Simulation summary

PET-OMat-S (machine-learned potential) run on Cu2 O1 Se1 (P4̄m2), -0.8% biaxial strain parallel to (001) finished: energy relative to the unstrained cell = 0.521 meV/atom, mean in-plane stress, positive in tension = -0.659 GPa
PET-MAD-S 1.6+D3(BJ) (machine-learned potential) run on MgS (magnesium sulfide) (P6₃mc), -0.75% biaxial strain parallel to (112̄0) finished: energy relative to the unstrained cell = 0.704 meV/atom, mean in-plane stress, positive in tension = -0.640 GPa
PET-OMat-S+D3(BJ) (machine-learned potential) run on Ge1 N8 Si2 Sn3 (Pm), -0.75% biaxial strain parallel to (010) finished: energy relative to the unstrained cell = 1.139 meV/atom, mean in-plane stress, positive in tension = -2.037 GPa
CHGNet 0.3.0 (machine-learned potential) run on HgZnSSe (R3m), +2% biaxial strain in the (0001) plane finished: energy relative to the unstrained cell = 2.388 meV/atom, mean in-plane stress, positive in tension = 0.731 GPa